Computed values

DFT (PBEsol) run on BaAu3Ge (space group I4mm) finished: ΔE_f = -0.5 eV/atom
HSE06 hybrid DFT run on SnY4S7 (space group P-3m1) (remark: doubtful: it includes the strain energy of another functional's geometry) finished: ΔE_f = -1.9 eV/atom
DFT (PBEsol) run on lead diselenide (space group Fm-3m, #225) finished: ΔE_f = 0.1 eV/atom
rSCAN run on Co5Ru4 (space group I4/mmm, #139) (remark: doubtful: it includes the strain energy of another functional's geometry) finished: ΔE_f = 0.2 eV/atom
r2SCAN meta-GGA run on Hf4TeSe3 (space group P1) finished: ΔE_f = -1.1 eV/atom
GAM run on Cs2GeClBr3 (space group Immm) finished: ΔE_f = -1.4 eV/atom
DFT (PBEsol) run on Ag4PbBi (space group F-43m, #216) finished: ΔE_f = 0.0 eV/atom
AM05 run on Bi3O4I (space group P4/mmm, #123) finished: ΔE_f = -1.1 eV/atom
BLYP run on BaYLiTe3 (space group Cmcm) finished: ΔE_f = -1.6 eV/atom
PET-OMat-S (machine-learned potential) run on RbCd4P2Sb (space group R-3m, #166) finished: ΔE_f = -0.2 eV/atom
r2SCAN meta-GGA run on Au6CdBi (space group Pmm2, #25) finished: ΔE_f = 0.0 eV/atom
r2SCAN meta-GGA run on K3TaSeTe3 (space group Cm), Cm order with 44% unlike pairs finished: ΔE_f = -1.1 eV/atom
HSE06 hybrid DFT run on TlGaF6 (space group R-3, #148) finished: ΔE_f = -2.3 eV/atom
PET-OMat-S (machine-learned potential) run on Ni5GaAs (space group P4/mmm, #123) finished: ΔE_f = -0.3 eV/atom
MACE-MPA-0 (machine-learned potential) run on germanium dioxide (space group C2/m, #12) finished: ΔE_f = -1.8 eV/atom [measured: GeO2 (hexagonal, P3121): formation enthalpy = -551 kJ/mol (298 K)]
SevenNet-0 (machine-learned potential) run on V2Rh (space group I4/mmm, #139) finished: ΔE_f = -0.4 eV/atom
MACE-MPA-0 (machine-learned potential) run on SrMnNiAs2 (space group I-4m2, #119) (remark: doubtful: it relaxed to a cell whose proportions differ from the given one's by over 8%) finished: ΔE_f = -0.6 eV/atom
RPA@r2SCAN run on WPt2Ni2 (space group C2/m) finished: ΔE_f = -0.2 eV/atom
r2SCAN+D3(BJ) run on Mg3SiS2F6 (space group P-3m1, #164) finished: ΔE_f = -2.7 eV/atom
r2SCAN+SOC run on Cd3SnPb2As3Sb3 (space group Cm, #8) (remark: doubtful: it includes the strain energy of another functional's geometry) finished: ΔE_f = -0.1 eV/atom
PET-OMat-S (machine-learned potential) run on SrPb5Se6 (space group C2/m, #12) finished: ΔE_f = -0.8 eV/atom
GAM run on Mo3VS3Se5 (space group P3m1, #156) (remark: doubtful: it includes the strain energy of another functional's geometry) finished: ΔE_f = -0.3 eV/atom
r2SCAN meta-GGA run on Mo2RhCo (space group P4/mmm, #123) finished: ΔE_f = 0.0 eV/atom
DFT (PBEsol) run on Zr5Cu2Al (space group I4/mmm, #139) finished: ΔE_f = -0.2 eV/atom